Calculated properties

At the ωB97X-D3(BJ) level, the reactant complex (RC) of the protolysis Ta(NH2)I4(g) + NH3(g) → Ta(NH2)2I3(g) + HI(g) (singlet) shows an interatomic distance R(Ta-I) for the bond cleaved during the reaction of 2.71 angstrom, a Mayer bond order of the reaction's scissile Ta–I bond of 1.08, an interatomic distance R(H-N) for the bond cleaved during the reaction of 1.02 angstrom, a Mayer bond order of the reaction's scissile H–N bond of 0.95, a Ta–N distance (bond formed in the reaction) of 2.37 angstrom and a Ta-N Mayer bond order (bond formed by the reaction) of 0.43.